Calculated properties

According to r²SCAN, GaSb in F-43m (in uniaxial strain normal to (110), lateral lattice held) has an elastic strain energy per atom under a tensile strain of 18% of 208.3 meV atom⁻¹, an elastic strain energy per atom under a tensile strain of 21% of 265.5 meV atom⁻¹, an elastic strain energy per atom under a tensile strain of 24% of 324.3 meV atom⁻¹, an elastic strain energy per atom under a tensile strain of 27% of 383.6 meV atom⁻¹ and an elastic strain energy per atom under a tensile strain of 30% of 441.9 meV atom⁻¹.
At the r²SCAN level, Pt2Si in I4/mmm (under [001] uniaxial tensile stress) shows an elastic strain energy per atom under a tensile strain of 1% of 0.8 meV atom⁻¹, an elastic strain energy per atom under a tensile strain of 2.5% of 5.1 meV atom⁻¹, an elastic strain energy per atom under a tensile strain of 5% of 20.3 meV atom⁻¹, an elastic strain energy per atom under a tensile strain of 7.5% of 44.3 meV atom⁻¹, an elastic strain energy per atom under a tensile strain of 10% of 75.8 meV atom⁻¹ and an elastic strain energy per atom under a tensile strain of 12.5% of 114.8 meV atom⁻¹.
At the r²SCAN level, an ordered alloy with Se on 1 of 16 Mo sites in Mo in Im-3m (neutral Mo15Se cell of symmetry Pm-3m, in tension along [100], other stresses relaxed) shows an elastic strain energy per atom under a tensile strain of 13.3% of 194.0 meV atom⁻¹, an elastic strain energy per atom under a tensile strain of 15% of 231.7 meV atom⁻¹ and an elastic strain energy per atom under a tensile strain of 17.5% of 281.5 meV atom⁻¹.
According to r²SCAN, ZnTe in F-43m (in tension along [110], other stresses relaxed) has an elastic strain energy per atom under a tensile strain of 30% of 271.0 meV atom⁻¹ and an elastic strain energy per atom under a tensile strain of 32.5% of 298.3 meV atom⁻¹.